Simulation summary

## beta-V$_2$O$_5$, freestanding sheet, 2-layer-thick film
r2SCAN results
ionisation energy: 9.2 eV

## β-SrSi$_2$, neutral point defect O$_\text{i}$, supercell size: 30 atoms, chemical potential limit: Sr-rich
PW91 results
remark: doubtful: it includes the strain energy of another functional's geometry
E$_{form}$: -3.3 eV

## Al2In3P3Sb2 [Cm]
r2SCAN results
volume: 27 Å³ per atom

## Rb2Cs2Se3S3 [Cm]
PBE0@PBE results
computed energy band gap: 2.6 eV

## monoclinic RhCo [C2/m, No. 12]
MACE-MPA-0 (machine-learned potential) results
enthalpy of formation: 0.0 eV atom⁻¹

## CdBiS2Cl [Pnma], (001) surface, 12.5 Å film
PBEsol results
surface energy: 0.5 J/m2

## hexagonal InGaO$_3$ [P6$_3$/mmc, No. 194], neutral point defect In$_\text{Ga}$, 30 atoms per supercell
PBE results
mean outward displacement of first-shell atoms from the defect site: 0.134 Å
greatest distance moved by any host atom: 0.149 Å

## rhombohedral ordered AlAs$_{0.5}$Sb$_{0.5}$ (11-20) [R3m, No. 160], 6.3 Å slab
HSE06@PBE results
computed E$_g$^dir: 0.713 eV